Computed values

tetragonal MgSc2In in P4/mmm, no. 123, Hg substituting for In, site fraction 1/8 by DFT (LDA) => DOS near EF (about ±0.4 eV) 0.932 states/eV per atom
orthorhombic AgCu2AuSn2 in Cmcm, no. 63 by r2SCAN+SOC => DOS near EF (about ±0.4 eV) 0.308 states/eV per atom
rhombohedral Pd2AuSn4 in R-3m, no. 166, neutral antisite Au on the Pd sublattice, supercell of 28 atoms by rev-vdW-DF2 => DOS near EF (about ±0.4 eV) 0.355 states/eV per atom
tetragonal Mg4Ag5Bi in P4/mmm, no. 123, Pb substituting for Bi, site fraction 1/4 by rVV10 (remark: doubtful) => DOS near EF (about ±0.4 eV) 0.282 states/eV per atom
orthorhombic CaAg2 in Imma, no. 74, neutral Ag vacancy, supercell of 24 atoms by optB88-vdW => DOS near EF (about ±0.4 eV) 0.429 states/eV per atom
cubic tantalum(II) oxide in Pm-3m, no. 221, Sb substituting for Ta, site fraction 1/12 by vdW-DF3-opt2 (remark: doubtful: the average over energy may be far from the value at the Fermi level itself, and can even change the other way) => DOS near EF (about ±0.4 eV) 0.300 states/eV per atom
trigonal Nb2W2STe7 in P3m1, no. 156, neutral Li interstitial defect, supercell of 36 atoms by HISS => DOS near EF (about ±0.4 eV) 0.328 states/eV per atom
orthorhombic NbRuCoAg in Pmmm, no. 47, Pt substituting for Ru, x_Pt = 25% by optB86b-vdW => DOS near EF (about ±0.4 eV) 0.713 states/eV per atom, net spin magnetic moment per cell 1.095 μB, largest atomic spin magnetic moment 0.322 μB
rhombohedral SbAgSe2 in R-3m, no. 166 by DFT (LDA) => DOS near EF (about ±0.4 eV) 0.189 states/eV per atom
orthorhombic Zn2IrPd5 in Cmmm, no. 65 by DFT (r2SCAN) => DOS near EF (about ±0.4 eV) 0.837 states/eV per atom
tetragonal LaY4Al5 in P4/mmm, no. 123, neutral Y vacancy (site 2 of 2), supercell of 40 atoms by r2SCAN+SOC => DOS near EF (about ±0.4 eV) 0.510 states/eV per atom
orthorhombic GaAlNAs in Pmn2_1, no. 31, Zn substituting for Al, site fraction 1/8 by DFT (PBEsol) => DOS near EF (about ±0.4 eV) 0.067 states/eV per atom
ZrIn2Ga in P4/mmm, Nb substituting for Zr, 1 in 8 by r2SCAN+D3(BJ)-ATM => DOS near EF (about ±0.4 eV) 0.407 states/eV per atom
triclinic MnAsSeS3 in P-1, no. 2 by DFT (LDA) => DOS near EF (about ±0.4 eV) 0.329 states/eV per atom, degree of spin polarisation around EF -30.31 %, largest atomic spin magnetic moment 2.442 μB
rhombohedral TaRe3S4Te4 in R3m, no. 160, vanadium substituting for Ta, site fraction 1/4 by hybrid DFT (HSE06) => DOS near EF (about ±0.4 eV) 0.272 states/eV per atom
monoclinic RuCo2PtAl4 in C2/m, no. 12, Zn substituting for Co, site fraction 1/8 by DFT (r2SCAN) (remark: doubtful) => DOS near EF (about ±0.4 eV) 0.243 states/eV per atom, degree of spin polarisation around EF 15.48 %, net spin magnetic moment per cell 2.224 μB, largest atomic spin magnetic moment 0.942 μB
monoclinic PdNb2S6 in C2/m, no. 12, Cl substituting for S (site 1 of 3), site fraction 1/18 by r2SCAN+D3(BJ) => DOS near EF (about ±0.4 eV) 0.174 states/eV per atom
hexagonal RuPt in P-6m2, no. 187, neutral antisite Ru on the Pt sublattice, supercell of 36 atoms by DFT (PBEsol) => DOS near EF (about ±0.4 eV) 1.327 states/eV per atom
monoclinic ordered Ba0.75Ca0.25 in C2/m, no. 12 by hybrid DFT (HSE06) => DOS near EF (about ±0.4 eV) 1.429 states/eV per atom
cubic ScHfIrRh in F-43m, no. 216, Ru substituting for Rh, site fraction 1/8 by DFT (PBEsol) => DOS near EF (about ±0.4 eV) 0.607 states/eV per atom
Nb3Au2 in I4/mmm, W substituting for Nb (next to 2 Au and 12 Nb), 16.7% W by LAK => DOS near EF (about ±0.4 eV) 0.590 states/eV per atom
Ca2Ga7Ge in P-4m2, neutral Ga interstitial, 30-atom cell by DFT (PBEsol) => DOS near EF (about ±0.4 eV) 0.326 states/eV per atom
cubic SrIn5 in F-43m, no. 216, Ag substituting for In (6-fold site), site fraction 1/20 by hybrid DFT (HSE06) (remark: doubtful) => DOS near EF (about ±0.4 eV) 0.429 states/eV per atom
Ta3NbW4 in Pmmm, Cr substituting for Nb, 1 in 4 by HISS => DOS near EF (about ±0.4 eV) 0.604 states/eV per atom
rhombohedral Au2CuZn4 in R-3m, no. 166, neutral antisite Cu on the Zn sublattice (13-fold site), supercell of 28 atoms by DFT (r2SCAN) (remark: doubtful) => DOS near EF (about ±0.4 eV) 0.234 states/eV per atom
monoclinic Sr3Au4Al2 in C2/m, no. 12 by BEEF-vdW => DOS near EF (about ±0.4 eV) 0.550 states/eV per atom
orthorhombic ZrRuAl in Cmcm, no. 63, neutral antisite Ru on the Al sublattice, supercell of 36 atoms by r2SCAN+D3(BJ)-ATM => DOS near EF (about ±0.4 eV) 0.596 states/eV per atom
orthorhombic CaNb3O6 in Immm, no. 71, Cl substituting for O (site 3 of 3), site fraction 1/24 by WC => DOS near EF (about ±0.4 eV) 0.378 states/eV per atom
alpha-ditantalum carbide in P-3m1, no. 164, Zr substituting for Ta, site fraction 1/18 by SCAN+rVV10 => DOS near EF (about ±0.4 eV) 0.279 states/eV per atom
orthorhombic Ta2NbMoB4 in Amm2, no. 38, neutral B vacancy (site 1 of 3), supercell of 24 atoms by BEEF-vdW => DOS near EF (about ±0.4 eV) 0.282 states/eV per atom
trigonal Ta2Mo2S5Se3 in P3m1, no. 156, Sb substituting for Ta (next to 3 S and 3 Se), site fraction 1/6 by r2SCAN+D3(BJ) => DOS near EF (about ±0.4 eV) 0.315 states/eV per atom
orthorhombic CoNiSi in Pnma, no. 62 by HISS => DOS near EF (about ±0.4 eV) 0.431 states/eV per atom